## Fe$_{7}$Co (Pmmm)
r2SCAN results
total magnetic moment per atom: 2.55 μB/atom

## HfPdP (P-62m)
TM results
formation energy from the elements: -1.05 eV/atom

## 36H-SiC
GFN1-xTB (tight binding) results
calculated band gap: 2.21 eV
observed: SiC (4H, P63mc): band gap = 3.23 eV (approximate)

## ScTi$_{3}$N$_{4}$ (P6$_{3}$/mmc)
MACE-MPA-0 (machine-learned potential) results
remark: without LO-TO splitting
top zone-centre optical mode: 603 cm-1

## MgCd3Zn2S6 (P3m1), on the lattice of MgCd3Zn2Se6
DSH results
calculated direct band gap: 2.638 eV

## YTaO$_{4}$ (Cmc2$_{1}$), +1.5% strain applied along the [001] axis
PBEsol results
m$_{e}$*: 1.57 m0

## MgSn2Cl6 (C2/m)
rev-vdW-DF2 results
remark: without LO-TO splitting
top zone-centre optical mode: 331 cm-1

## Lu$_{4}$ZrSn$_{3}$O$_{14}$ (R$\bar{3}$m)
PBEsol results
formation energy from the elements: -2.85 eV/atom